First-principles data

transition-state theory on rev-vdW-DF2//r2SCAN+rVV10 run on Ge(100)-(2×1) with two H per dimer, one on each dimer atom, (dimethylamino)trimethylsilane adsorbed, lateral cell area: 1.28 nm² (remark: not checked against measurements) finished: common logarithm of k_des in s⁻¹ for the molecularly adsorbed species leaving intact at 150 °C = 12.8
HSE06 on r2SCAN geometries run on am-InGaZnO4, H atom (of a hydroxyl; nearest O at 0.969 and 2.42 Å; its O has Zn at 2.06 Å (which has 4 O), Zn at 2.07 Å (4 O), In at 2.24 Å (6 O)) at interstitial H (charge -1; as a hydroxyl; nearest metals Zn at 2.6 Å, Zn at 2.7 Å, In at 2.7 Å, In at 2.9 Å and Zn at 3.4 Å) (remark: such values missed their lab check, which had only other elements; a learned potential made the glass; it may ionize in a larger cell; metals trap two of the electrons, and in HSE06 such forms are almost never as stable as charge +1) finished: ²H QCC (C_Q) = 0.294 MHz, asymmetry parameter of the nuclear quadrupole interaction = 0.01
optB88-vdW//rev-vdW-DF2 run on the reaction Al(N(CH3)2)2* → Al(N(CH3)2)* + N(CH3)2* on Al-terminated θ-CuAl2(001) (remark: the same calculation in rev-vdW-DF2 missed its lab check; the surface itself rearranges) finished: Ea from the adsorbed reactant = 0.78 eV
PBE0-D3(BJ) run on gas-phase reaction Co(acac)2 + HF → CoF(acac) + Hacac, acac: acetylacetonato (remark: not checked against measurements; the saddle lies below the separated products; the barrier from the reactants' complex may be much higher) finished: enthalpy of activation at 298 K (one step, relative to separated reactants) = 3.0 kJ mol⁻¹, ΔS^‡ of the elementary step at 298 K and 1 bar, vs. separated reactants = -129 J/(mol K)
rev-vdW-DF2 run on Mo(C2H5)Br3(a) → MoBr3(a) + C2H5(a) on the molybdenum (110) surface (remark: this method missed its lab check; a lower path, on which other bonds change too, may exist; no saddle was found on the path; a reactant or product has no intact minimum; further bonds break past the saddle) finished: barrier along the proposed path, relative to the adsorbed reactant = 0.44 eV
optB88-vdW//rev-vdW-DF2 run on the reaction CH3CNC* → CH2CNC* + H* on Ru(0001) (remark: not checked against measurements) finished: ΔE of reaction with adsorbates at infinite separation = -0.16 eV
r2SCAN-D4/SMD//B3LYP-D4 run on aqueous Si–N bond cleavage in Si(NHSiH3)F2-NHSiH3 (Si3N4 cluster model) by H2O with the assistance of H3PO4, explicit solvation by 3 further H2O, 1 mol dm⁻³ etchant, associative mechanism as an alternative to the lowest route found (remark: this method missed its lab check; ωB97M-V's Si-N barriers are far below those from measured etch rates) finished: Gibbs free energy barrier at 25 °C (largest rise from the reactants or any preceding minimum) = 63.1 kJ mol⁻¹
RPBE+D4 run on Si substituting for Al at the coincidence interface of Al-terminated θ-CuAl2(001) with two sheets of graphene, one solute atom per 1.08 nm², matched at 3:20 surface cells, rotated by 15°, graphene strained by 3.5% and -0.4% (remark: the same calculation in r2SCAN missed its lab check; an idealized interface, with no sites tried inside the graphene) finished: Rice-Wang strengthening energy per solute atom (positive = strengthening, negative = embrittling), solute remaining on the CuAl2 surface = 0.00 eV
HSE06 on r2SCAN geometries run on amorphous 2:1:1 indium-gallium-zinc oxide, O atom (bonded to 4 In; 3.17 Å from the defect) at interstitial H (charge +1; as a hydroxyl; nearest metals Zn at 2.4 Å, Ga at 2.5 Å, In at 2.6 Å, In at 2.7 Å and In at 2.7 Å) (remark: such values missed their lab check; a learned potential made the glass) finished: C_Q(¹⁷O) = -1.58 MHz
r2SCAN with semicore states run on amorphous 1:1:4 indium-gallium-zinc oxide, O atom (bonded to 1 In, 1 Ga and 1 Zn at 1.86 to 2.06 Å), pristine, quenched model 1 (remark: such values missed their lab check; a learned potential made the glass) finished: C_Q(¹⁷O) = 5.38 MHz
HSE06 + transition-state theory with a kT/h prefactor run on an O vacancy near the interface of amorphous Al2O3 on amorphous SiO2, 5.2 Å into the amorphous Al2O3 from interface 1, total charge +1, reaction: H in the O vacancy → the vacancy + H on a nearby anion (remark: one path at one site in one model; the products have a lower arrangement; not checked against measurements) finished: common logarithm of the zero-point-corrected back-reaction rate in s⁻¹ at 125 °C = 8.6, common logarithm of the zero-point-corrected back-reaction rate in s⁻¹ at 400 °C = 10.6
LAK + Boltzmann transport with a constant relaxation time run on TlCu2S2 (I4/mmm), r2SCAN structure (remark: the same calculation in r2SCAN missed its lab check on Hall coefficients for a constant mean free path; so anisotropic that a polycrystal's value can lie far from the mean) finished: normal Hall coefficient at 295 K (low field along a, negative for n-type conduction) = 2.08 ×10⁻¹⁰ m³/C, low-field ordinary Hall coeff. (295 K, B ∥ c, n-type negative) = 2.43 ×10⁻¹⁰ m³/C, direction-averaged initial slope dρ_H/dB of the ordinary Hall resistivity at 295 K (negative if electron-like) = 2.20 ×10⁻¹⁰ m³/C
r2SCAN-D4//ωB97X-D3(BJ) run on gas-phase electron-impact dissociative ionization e + HfH3Cl → HfH3⁺ + Cl + 2e (remark: not checked against measurements) finished: thermodynamic threshold energy at 0 K = 13.06 eV
binary-encounter-Bethe (BEB) theory on Hartree-Fock orbitals with an ωB97M-V threshold run on gaseous SnF3I, name: trifluoroiodotin (remark: not checked against measurements) finished: σ_ion (total, electron impact, 12 eV) = 0.285 Å², σ_ion (total, electron impact, 15 eV) = 1.26 Å², σ_ion (total, electron impact, 20 eV) = 3.05 Å², σ_ion (total, electron impact, 30 eV) = 6.18 Å², σ_ion (total, electron impact, 50 eV) = 8.89 Å², σ_ion (total, electron impact, 70 eV) = 9.65 Å²
r2SCAN+rVV10//rev-vdW-DF2 run on reaction SiH3SiH2* → SiH3* + SiH2* on Si/Ti-terminated C54-TiSi2(131) (axes a < b < c) (remark: the same calculation in rev-vdW-DF2 missed its lab check; an adsorbate has partly split) finished: Ea from the adsorbed reactant = 0.07 eV
r2SCAN + spin-orbit coupling + Boltzmann transport with a constant mean free path run on Nb3B4 (Immm), r2SCAN structure, axes a < b < c (remark: the same calculation in r2SCAN missed its lab check) finished: apparent Hall density at T = 295 K based on the magnitude of the average RH = 4.81 ×10²² cm⁻³, Hall mobility at 295 K divided by the mean free path in nm = 1.22 cm² V⁻¹ s⁻¹
ωB97M-V//ωB97X-D3(BJ) run on gaseous RhCl(CO)2⁺, cation of: dicarbonylchlororhodium finished: ground-state multiplicity = 2
ωB97X-D3(BJ) run on gaseous SiCpF3⁻, doublet, anion of: (cyclopentadienyl)trifluorosilane (remark: the ion is at best metastable) finished: smallest F–Si–F bond angle = 96 °, ∠(F–Si–F)_max = 102 °
G0W0 from r2SCAN + r2SCAN relaxation energies run on beta-Si3N4, Ce incorporated on the Si sublattice (CeSi) (remark: less sure for a partly filled d or f shell; the carriers may be the host's own; a charge may not be stable; the host's gap may be too narrow; not converged with the cell's size; not checked against measurements) finished: ε(+1/0) − Ev = 0.49 eV
r2SCAN+rVV10 run on La,Y-codoped polar orthorhombic (Pca2_1) Hf0.5Zr0.5O2 with La on 6.25% and Y on 6.25% of the cation sites and compensating vacancies on 3.12% of the O sites, fully relaxed, single Hf14Zr14La2Y2O62 SQS finished: average QTAIM atomic charge of La = 2.15 e, average QTAIM atomic charge of Hf = 2.72 e, average QTAIM atomic charge of Zr = 2.68 e, average QTAIM atomic charge of Y = 2.24 e, average QTAIM atomic charge of O = -1.36 e
RPBE run on F incorporated interstitially at a (101) twin boundary (TB) in MnP-type NiSi, solute coverage 0.99 atoms/nm² (remark: not checked against measurements; a lower structure may exist) finished: minimum E_seg with respect to an equivalent bulk NiSi site (negative if bound) = -1.81 eV
a collision-limit estimate on CCSD(T)//PBE0-D3(BJ) run on gas-phase reaction InH2(NEtMe) → InH2 + NEtMe (remark: not checked against measurements) finished: common logarithm of an upper bound on the high-pressure-limit rate constant in s⁻¹ at 200 °C = -11.2, common logarithm of an upper bound on the high-pressure-limit rate constant in s⁻¹ at 300 °C = -6.0, common logarithm of an upper bound on the high-pressure-limit rate constant in s⁻¹ at 400 °C = -2.4
r2SCAN-D4//PBE0-D3(BJ) run on the gas-phase reaction Pd(iPrCp)2 → Pd(iPrCp) + iPrCp (remark: not checked against measurements; a ground state's spin is unsure) finished: bond-breaking enthalpy at 298 K = 262.2 kJ mol⁻¹
ωB97M-V//ωB97X-D3(BJ) run on the gas-phase dissociative ionization e⁻ + ZnEt(OMe) → ZnEt + OCH3⁺ (rearranged) + 2 e⁻ (remark: not checked against measurements) finished: thermodynamic threshold energy at 0 K = 10.79 eV